NaTiO(PO4) (Cc) by r²SCAN -> mean atomic volume 11 Å3/atom
Al2HfO4Cl2 (I4/mmm) by HSE -> calculated minimum direct energy gap 3.57 eV
LiAgS (F-43m) by HSE -> calculated minimum direct energy gap 1.57 eV
Fe7Rh (P4/mmm) by r²SCAN -> mean atomic volume 12 Å3/atom
MnFe2S4 (R3m) by r²SCAN -> heat of formation -0.7 eV atom⁻¹
Ni9Se6S2 (Fm-3m) by GGA-PBE -> heat of formation -0.3 eV atom⁻¹
LiSbS2 (Cm) by rev-vdW-DF2 -> magnetic moment per atom 0.0 Bohr magnetons per atom
L12 Pt3Pb by r²SCAN -> shear modulus G 46.8 GPa, Young's modulus 130 GPa